Calculated properties

crystal & space group & method & ΔH_f [eV per atom] \\
\hline
Bi4CdTe7 & P-3m1 & r2SCAN+rVV10 & -0.3 \\